Simulation summary

## KCaBrI2 [P21/m], (100) surface, 17.5 Å film
SCAN+rVV10 results
electron affinity: 2.26 eV